First-principles data

monoclinic (P21/c) ZrO2 with Gd on 18.8% of the cation sites and compensating vacancies on 4.69% of the O sites, stress-free, one quasi-random Zr26Gd6O61 cell / LDA / average clamped static dielectric constant: 18.7 / smallest principal component of the clamped static dielectric tensor: 16.6 / ε_2^S (static, ε_1^S ≤ ε_2^S ≤ ε_3^S, principal values): 19.2 / highest principal static relative permittivity at constant strain: 20.4
CdCu2 Laves phase [P63/mmc] / r²SCAN with spin–orbit coupling (remark: not checked against measurements) / total EPC strength λ: 0.290 / a-axis transport EPC constant: 0.289 / transport EPC constant λ_tr (c axis): 0.296 / Allen-Dynes logarithmic average phonon frequency: 12.0 meV
isolated neutral K–V atom pair, lowest-energy state found, classical scattering from the repulsive branch, as a function of c.m. collision energy / scalar-relativistic r²SCAN (remark: not checked against measurements) / elastic momentum-transfer cross section Q_m at 100 eV: 3.34 Å² / elastic momentum-transfer cross section Q_m at 300 eV: 1.91 Å² / elastic momentum-transfer cross section Q_m at 1000 eV: 0.955 Å² / elastic momentum-transfer cross section Q_m at 3000 eV: 0.440 Å²
interstitial H in amorphous Ga2O3, 180-atom sample no. 6, Fermi level at the conduction band minimum, against ½H2 / r2SCAN (remark: a learned potential made the glass; not checked against measurements) / min. E_f over sites (charge state +1): -0.78 eV / lowest formation energy over sites at charge -1, considering only hydride configurations at -1: 0.46 eV
unsupported defect-free monolayer hexagonal BN carrying a single hydrogen atom, at the saddle point for passage through the sheet / r²SCAN+rVV10 (remark: bonds of the sheet break open) / membrane deformation energy: 5.55 eV / M_tot (spin): 1 Bohr magnetons
a-InGaZnO (In:Ga:Zn = 1:2:1), O atom (neighbours In at 2.09 Å (which has 4 O), In at 2.11 Å (5 O), Zn at 2.16 Å (4 O), In at 2.25 Å (6 O); 3.73 Å from the defect) at an O vacancy holding one H (charge 0; as H on metal; the missing O was bonded to 1 In and 2 Zn; nearest metals Zn at 1.8 Å, Zn at 1.8 Å, In at 2.6 Å, Ga at 3.3 Å and Ga at 3.7 Å) / LAK on r²SCAN geometries (remark: a learned potential made the glass; this form is never the stable one in HSE06) / s-orbital spin population in the atom's PAW sphere: 0.006 electrons / p-electron spin moment of the atom within its PAW sphere: 0.066 electrons
interstitial Al atom in a-SiOₓ (x = 1.75), q = +3, midgap Fermi level, mean over the most stable site in each supercell / PBEsol on r²SCAN geometries (remark: not checked against measurements; the glass is a bond-switching model) / solution energy relative to bulk Al: 5.88 eV / insertion energy relative to an isolated Al atom: 2.07 eV
alpha-GaN, Sb replacing N, charge 0, atom: N with 4 Ga at 1.96 to 1.97 Å, 5.1 Å from the defect / HSE06 ΔSCF on r²SCAN geometries (remark: such values missed their lab check) / N 1s BE shift vs. pristine crystal: 0.07 eV
a-InGaZnO (In:Ga:Zn = 2:1:2), interstitial H (charge 0; as H on metal; nearest metals Zn at 1.7 Å, Zn at 2.8 Å, Ga at 2.9 Å, In at 3.2 Å and In at 3.3 Å) / LAK on r²SCAN geometries (remark: not checked against measurements; a learned potential made the glass; the structure isn't a minimum in HSE06; this form is never the stable one in HSE06) / In, Ga and H hyperfine-induced ESR width (SD of the full spectrum about its centre): 18.3 mT / standard deviation of the full EPR spectrum due to In, Ga and H hyperfine splittings excluding the largest-contributing nucleus: 5.6 mT / fractional spin participation ratio in a supercell of approximately 160 atoms: 0.035
CNC(CH3)NC(ads) on O-precovered Rh(111) with an O areal density of 9.9 × 10^14 cm⁻², A = 1.01 nm² / r²SCAN+rVV10//rev-vdW-DF2 (remark: the same calculation in rev-vdW-DF2 missed its lab check on clean surfaces; the layer rearranges into a higher form than its reference, and a lower one may exist; the search may have missed a lower arrangement of the layer; the slab's lower magnetic state isn't used) / reaction energy to form it from the gases CH4, NH3 and H2: 6.99 eV / ΔΔE_ads vs. clean surface (positive = weaker binding): 1.73 eV
Yb-doped m-ZrO2 (P21/c), 6.25 cat% Yb, with 1.56% compensating O vacancies, zero pressure, one Zr30Yb2O63 SQS / r2SCAN (remark: not checked against measurements) / average high-frequency dielectric constant ε_∞: 4.77
hydroxylated m-ZrO2(-111) (4.5 bridging OH nm⁻²) after exchange of 1.5 OH nm⁻² for Cl, reaction OH(surface) + HCl(g) → Cl(surface) + H2O(g), cell area 1.33 nm² / RPBE//r²SCAN+rVV10 (remark: not checked against measurements) / avg. reaction energy, zero to current coverage: -0.52 eV / mean reaction energy between 0.8 nm⁻² and this coverage: -0.49 eV
gas-phase reaction AlH(CH3)Br → AlHBr + CH3 / PBE0-D3(BJ) (remark: not checked against measurements) / ΔH_rxn at 298 K: 330.4 kJ/mol / reaction entropy at 298 K and 1 bar: 143 J/(mol K)
the gas-phase reaction BMe3 + H2O → BMe2(OH) + CH4 / r²SCAN-D4//PBE0-D3(BJ) (remark: not checked against measurements; the barrier from the reactants' complex may be much higher) / single-step enthalpy of the transition state relative to separated reactants at 298 K: 72.1 kJ/mol
gas-phase ion-pair formation e⁻ + Ti(OMe)3(SMe) → Ti(OMe)3⁺ + SMe⁻ + e⁻ / PBE0-D3(BJ)//ωB97X-D3(BJ) (remark: not checked against measurements) / thermodynamic threshold (T = 0 K): 7.76 eV
Ti5Si3 [P63/mcm], Al replacing Ti, most favorable crystallographically distinct site / r2SCAN / local magnetic moment on Al: 0.02 Bohr magnetons / relaxation volume: -1.8 Å3 / d_min(Al-Ti): 2.56 Å / d_min(Al-Si): 2.65 Å